crystal & space group & method & result \\
\hline
Tl2CaPbI6 & R3 & r2SCAN+rVV10 & mean net atomic charge of Tl from Bader analysis 0.63 e; mean net atomic charge of Ca from Bader analysis 1.52 e; mean net atomic charge of Pb from Bader analysis 1.05 e; mean net atomic charge of I from Bader analysis -0.64 e \\
γ-brass Zn11Rh2 & - & r2SCAN & interband part of Im ε(ω) at a photon energy of 0.5 eV 48; interband part of Im ε(ω) at a photon energy of 0.75 eV 21; interband part of Im ε(ω) at a photon energy of 1 eV 12; interband part of Im ε(ω) at a photon energy of 1.25 eV 13; interband part of Im ε(ω) at a photon energy of 1.5 eV 24; interband part of Im ε(ω) at a photon energy of 2 eV 26 \\
Pt2Ba6N & P2_1/c, #14 & r2SCAN & main component Vzz of the EFG tensor at N 1.08 ×10²¹ V/m²; quadrupole asymmetry parameter for nitrogen 0.77; N quadrupolar coupling magnitude 0.534 MHz; highest nuclear quadrupole resonance frequency of nitrogen 0.503 MHz \\
HfCu2Br6 & R-3, #148 & r2SCAN+rVV10 & hole eff. mass (ab plane) 1.1 m_e; c-axis hole mass mh,c 43 m_e \\
ytterbium selenite fluoride & P-1, #2 & r2SCAN shifted to the HSE06 gap & 589 nm index of refraction with vibration direction approximately normal to (100) 1.60; refractive index (589 nm, 9° from c) 1.70; index of refraction at 589 nm along a principal axis tilted 7° from b 1.77 \\
V6CrSi & Amm2 & r2SCAN & Fermi-level density of states 0.89 per eV per atom \\
Cs3Sr2PaS6 & C2/m & r2SCAN+rVV10 shifted to the HSE06 gap & direct absorption onset at α = 1 μm⁻¹ 3.73 eV; calculated energy difference ΔE (absorption onset minus band gap) 0.28 eV; direct absorption onset at α = 10 μm⁻¹ 3.79 eV; direct absorption coefficient at 589 nm 0.00 per μm; theoretical maximum power conversion efficiency of a 0.5 μm thick solar cell from direct absorption 0.8 % \\
MgLaPH2 & P4mm, #99 & r2SCAN & H 1s-band center vs. VBM (occupied states) -3.96 eV \\